## Ag2Al2S2TeSe [P1]
DFT (PBEsol) results
K_0: 62 GPa

## Ti₂Mo₃Si₄ [P2₁/c]
DFT-LDA results
remark: doubtful: it includes the strain energy of another functional's geometry
formation energy per atom: -0.61 eV atom⁻¹

## Fe₃B₂(101) [P4/mbm], thickness t = 5.0 Å
DFT (PBEsol) results
DOS within ~0.2 eV of E_F: 0.744 states/eV per atom
DOS spin polarization near E_F: -31.59 %
largest single-site spin moment (m_max): 2.406 Bohr magnetons

## Mg₄La₅Ag [P4/mmm], Li-on-Ag substitution (LiAg), substituted fraction x = 1/4
r2SCAN meta-GGA results
cell length a: 3.961 Å
lattice parameter c: 19.64 Å
mean dopant–neighbour distance over the 8 closest atoms: 3.404 Å
volume change per atom: 0.435 %

## ScRuPtSn(100) [I4̄m2], thickness t = 10.7 Å
PET-OMat-S (machine-learned potential) results
surface energy per unit area: 1.41 J m-2

## Sn2Se3 [Pnma], (010) surface, 4.0 Å film
DFT-LDA results
VBM depth below vacuum: 5.91 eV

## Ti₁₁PdIr₄ [Immm], dopants close together
HSEsol results
remark: doubtful: it includes the strain energy of another functional's geometry
pair interaction energy E_int (negative values indicate attraction): 1.005 eV

## Mg₄GaPb [P4/mmm]
r2SCAN+D3(BJ) results
average volume per atom: 23.9 A^3/atom